According to r2SCAN, trigonal CaF6Mg2 [P-31m, trigonal] has a magnetization M of 0.00 Bohr magnetons per atom. According to r2SCAN+rVV10, RbLaSe2 [R-3m] has a magnetization M of 0.00 Bohr magnetons per atom. At the r2SCAN level, orthorhombic Ir4Sb3Sn [Pmmn, orthorhombic] shows a magnetization M of 0.00 Bohr magnetons per atom. According to r2SCAN, tetragonal AlCuIn2Ni11Te2 [I4mm, tetragonal] (remark: the magnetic order is undecided) has a magnetization M of 0.00 Bohr magnetons per atom.